DFT results

When a Pca2_1 ZrO2 (011) slab in vacuum (8 cation layers) (polar along c, each face carrying 2 H2O per 38 Å² cell, with 1 H⁺ fewer on the positive face and 1 more on the negative face) is calculated with r2SCAN+rVV10 (remark: not checked against measurements; the bare film is only metastable), the ΔE_ads per cell for H2O on the clean film (negative for exothermic adsorption) is -7.315 eV.
When a monolayer of Ga2S2Se adopting the α-In2Se3 structure, layer sequence S–Ga–Se–Ga–S from top to bottom (in a form with sixfold metals and the middle anion off-centre, on the polar form's lattice) is calculated with PBEsol (remark: not checked against measurements), the ΔE relative to the polar phase is 67.91 meV per 5-atom cell.
We ran B3LYP-D4/C-PCM on transition state no. 3 for the aqueous hydrolysis of the Ge-O bond in the GeO2 cluster model Ge(OH)3-OGe(OH)3 by H2O (6 further explicit waters, in pure water, associative path; at this point: H transfer) and found that its Ge–O distance to the leaving group is 1.998 Å and its magnitude of the unstable-mode frequency is 632 cm^-1.
When Al(CH3)2Cl* → Al(CH3)2* + Cl* on a NiAl(110) slab (Al/Ni-terminated) with a preadsorbed EtCp coverage of 3.0 nm⁻² (slab cell with a surface area of 1.64 nm²) is calculated with r2SCAN+rVV10//rev-vdW-DF2 (remark: the same calculation in rev-vdW-DF2 missed its lab check on clean surfaces' barriers; it may split as it lands; getting through the layer probably has a higher barrier), the transition-state energy relative to the adsorbed reactant is 1.28 eV.
When interstitial Cl at the Frank partial of vacancy type in cubic Si (Fd-3m, no. 227) (Burgers vector 1/3⟨111⟩, line along ⟨110⟩, fault plane (111), core structure: 5/7 ring, with every atom fourfold, one defect per 15.4 Å of line) is calculated with r2SCAN, the nearest-neighbor distance of Cl at the dislocation core, charge state +1 is 2.22 Å, the Löwdin charge on Cl at the dislocation core in charge state +1 is -0.07 e, the distance of the lowest-energy site from the dislocation core centre, charge state +1 is 2.7 Å and the excess Voronoi volume of its most stable site in the clean dislocation core, for charge state +1 is 4.3 %.
We ran LAK on r2SCAN geometries on an O atom (bonded to 2 Ga and 1 Zn; 3.71 Å from the defect) at an O vacancy holding one H (charge -1; as H on metal; the missing O was bonded to 3 Ga; nearest metals Ga at 1.8 Å, Ga at 1.8 Å, Ga at 1.9 Å, Zn at 3.6 Å and Ga at 3.6 Å) in amorphous ternary oxide containing gallium and zinc in a mole ratio of 5 to 1 (remark: such values missed their lab check; a learned potential made the glass; metals trap two of the electrons) and found that its ¹⁷O C_Q is 4.81 MHz.
We ran RPBE on rescaled rev-vdW-DF2 geometries on hafnium replacing one silicon atom in the topmost atomic plane of the nickel/silicon-terminated (010) surface of NiSi (indexed with b < a < c) (remark: the same calculation in rev-vdW-DF2 missed its lab check on pure metals) and found that its E_sub (Hf replacing Si, solid Hf and Si as references) is -0.12 eV and its E_seg (vs. equivalent site 5.0 Å deep, negative when this site is preferred) is -0.92 eV.
When the V_O–N_O pair in monoclinic Ga2O3 (at O sites with 4 Ga neighbors (average 2.01 Å) and 3 Ga neighbors (average 1.87 Å), spin moment 1 μB in the 0 charge state and 0 μB in the -1 charge state, with the 0 charge state in a metastable structure) is calculated with r2SCAN + one-dimensional multiphonon theory with HSE06 coupling (remark: one charge is never the lowest (negative U); such values missed their lab check badly, and real capture can be far faster), the σn (direct multiphonon, 300 K, q = 0) is 7.6e-14 cm².
When the elementary step CH3OH(ads) → CH3O(ads) + H(ads) on Mo(110) at a toluene precoverage of 1.1 nm⁻² (slab cell with a surface area of 1.75 nm²) is calculated with r2SCAN+rVV10//rev-vdW-DF2 (remark: the same calculation in rev-vdW-DF2 missed its lab check on clean surfaces' barriers; the clean surface's cell may differ in width), the difference in gas-referenced transition-state energy between the covered and clean surfaces (covered − clean) is 0.10 eV.
We ran PBEsol ΔSCF on r2SCAN+rVV10 geometries on a Si atom (bonded to 3 H and N, and to 2 Cu of the surface) of intact adsorbed (di-sec-butylamino)silane on uncovered (111) face of copper (adsorption density 1.14 nm⁻²) (remark: not checked against measurements) and found that its core-level Si 2p3/2 binding-energy shift (relative to Si bonded to 3 H and N in gaseous SiH3(NsBu2), after adding the adsorbate-free surface's work function) is -0.91 eV.
When a surface C atom (bonded to 3 Si, and to C of the adsorbate; level with the adsorbate-free surface's top heavy atom) beside intact adsorbed acetylacetone (enol) on 4H-SiC (11-20), clean (adsorption density 0.93 nm⁻²) is calculated with r2SCAN+rVV10 (remark: at best metastable, as a reacted form is lower), the smallest bonded C–Si distance is 1.83 Å, the max. C-Si bond distance is 1.90 Å and the d(C–C) to the adsorbate is 1.62 Å.
When gas-phase ligand exchange between SiHF3 and BH3 to form SiH2F2 and BH2F is calculated with r2SCAN-D4//ωB97X-D3(BJ) (remark: not checked against measurements), the reaction enthalpy ΔHr (298 K) is 10.9 kJ mol⁻¹.